DFT results

Calculations on an O atom (bonded to 1 In, 1 Ga and 2 Zn at 1.85 to 2.25 Å) in a-InGaZnO4 (cooling rate 3 K/ps) (sample 6, generated by quenching, no defect introduced) with HSE06 on r2SCAN geometries (remark: such values missed their lab check; a learned potential made the glass) yield an oxygen-17 quadrupolar coupling C_Q of 2.64 MHz. With HSE06, we obtain for C on O's site with added H near the interface of amorphous Al2O3 on amorphous InGaZnO4 (1.2 Å into the amorphous InGaZnO4 from interface 1) (remark: one site in one model; a nearby site is lower; a lower state of another sort isn't counted; includes a wider rearrangement of the stack; an unsure charge correction; the passivant doesn't stay bonded at the defect; its depth differs with its charge; not checked against measurements) a hydrogen binding energy (positive when bound, relative to the free atom) for a charge-conserving reaction at q = +5 of 5.15 eV.